Simulation summary

oxygen interstitial (O_i) in amorphous In-Zn oxide with In:Zn = 5:1, site with a peroxide configuration at q = 0, O–Zn and O–In bonds of 1.95 and 2.36 Å on one O and 2.12 and 2.15 Å on the other, respectively by hybrid DFT (HSE06) (remark: a learned potential made the glass; not checked against measurements, and a related check on crystals missed; the RPA puts such levels lower in energy; one site in one model) -> transition level (0/2-) below Ec 0.30 eV
hydrogen interstitial (H_i) in amorphous In-Ga oxide with In:Ga = 2:1, 180-atom supercell, sample 1 by DFT (r2SCAN) (remark: a learned potential made the glass; not checked against measurements; the RPA puts such levels lower in energy) -> level depth EC − ε(+1/-1) with each charge at its own most stable site (charge -1 limited to the hydride form) -1.38 eV, +1/-1 transition level depth below the conduction band edge, from the global-minimum site of each charge state -0.96 eV
hydrogen interstitial (H_i) in amorphous In-Zn oxide with In:Zn = 1:3, 153-atom supercell, sample 1 by HISS (remark: a learned potential made the glass; not checked against measurements) -> level depth EC − ε(+1/-1) with each charge at its own most stable site (charge -1 limited to the hydride form) -0.77 eV, +1/-1 transition level depth below the conduction band edge, from the global-minimum site of each charge state -0.27 eV
O interstitial in amorphous InGaZnO4 (cooling rate 3 K/ps), at a site where it rests at charge 0 as a peroxide ion, with O bonded to Ga at 1.89 Å, In at 2.19 Å, and O bonded to Zn at 1.96 Å, In at 2.25 Å, Ga at 2.33 Å by DFT (r2SCAN) (remark: a learned potential made the glass; not checked against measurements, and a related check on crystals missed; a single hole may be bound too weakly; one site in one model) -> acceptor level (0/-) below Ec 0.84 eV, double acceptor level (-/2-) below Ec 1.17 eV, acceptor ionization energy (0/-) 0.68 eV, double acceptor level (-/2-) above Ev 0.35 eV
N on O's site in amorphous In-Ga-Zn oxide (In:Ga:Zn = 1:4:1), at an O site originally bonded to Ga at 1.81 Å, Ga at 1.91 Å, In at 2.12 Å by DD-PBE0 (remark: a learned potential made the glass; not checked against measurements, and a related check on crystals missed; a single hole may be bound too weakly; one site in one model) -> donor ionization energy (+/0) 1.45 eV, acceptor level (0/-) below Ec 1.65 eV, donor level (+/0) above Ev 2.46 eV, acceptor ionization energy (0/-) 2.26 eV
oxygen vacancy in amorphous Ga–Zn–O (Ga:Zn = 5:1), 174-atom supercell, sample 4 by HSE06 (relaxed in HSE06) (remark: a learned potential made the glass; not checked against measurements; the RPA puts such levels lower in energy) -> +2/0 transition level depth below the conduction band edge, from the global-minimum site of each charge state 0.71 eV
N_O in amorphous In-Zn oxide (In:Zn = 1:2), O site, d(O–Zn) = 2.02, 2.04 Å and d(O–In) = 2.09, 2.16 Å in the pristine structure by DFT (r2SCAN) (remark: a learned potential made the glass; not checked against measurements, and a related check on crystals missed; a single hole may be bound too weakly; one site in one model) -> donor ionization energy (+/0) 0.31 eV, donor level (+/0) above Ev 0.65 eV
O-site Cl dopant in amorphous InGaZnO (In/Ga/Zn = 5/1/6), threefold O site in the pristine host, with Ga at 1.82 Å and In at 2.13 and 2.19 Å by HISS (remark: a learned potential made the glass; not checked against measurements; one site in one model) -> transition level (+/-) below Ec -1.23 eV
O-site F dopant in amorphous InGaZnO (In/Ga/Zn = 1/2/1), O site originally coordinated by Ga (1.85 Å), Zn (1.94 Å) and In (2.27 Å) by DD-PBE0 (remark: a learned potential made the glass; not checked against measurements; one site in one model) -> transition level (+/-) below Ec -0.23 eV
O-site F dopant in amorphous InGaZnO (In/Ga/Zn = 1/3/2), threefold O site in the pristine host, with Ga at 1.85 Å and In at 2.09 and 2.09 Å by DD-PBE0 (remark: a learned potential made the glass; not checked against measurements; one site in one model) -> transition level (+/-) below Ec 0.22 eV
O_i in a-In2O3, at a site where it rests at charge 0 as a peroxide ion, with O bonded to In at 2.13 Å, and O bonded to In at 2.11 Å, In at 2.17 Å by HISS (remark: a learned potential made the glass; not checked against measurements, and a related check on crystals missed; a single hole may be bound too weakly; one site in one model; includes a lasting rearrangement of the glass) -> acceptor level (0/-) below Ec 0.39 eV, double acceptor level (-/2-) below Ec 1.10 eV, acceptor ionization energy (0/-) 2.61 eV, double acceptor level (-/2-) above Ev 1.91 eV
(O2)_i in amorphous In–Ga–Zn–O (In:Ga:Zn = 3:1:2), void-adjacent site, q = 0 geometry: triplet O2, d(O–Zn) = 2.45 Å, no metal bond on the second O by DD-PBE0 (remark: a learned potential made the glass; not checked against measurements, and a related check on crystals missed; one site in one model; includes a lasting rearrangement of the glass) -> acceptor level (0/-) below Ec 0.57 eV, double acceptor level (-/2-) below Ec 0.63 eV